Simulation summary

With r2SCAN, we obtain for interstitial H in amorphous In-Sn-Zn oxide (In:Sn:Zn = 4:1:1) (mean over O sites bonded to 1 In + 2 Sn + 1 Zn) (remark: a learned potential made the glass; not checked against measurements) an energy relative to the average O site, charge +1 of 0.44 eV. With r2SCAN, we obtain for interstitial H in amorphous In-Ga-Sn oxide (In:Ga:Sn = 4:1:1) (mean over O sites bonded to 3 In) (remark: a learned potential made the glass; not checked against measurements) an energy relative to the average O site, charge +1 of -0.32 eV.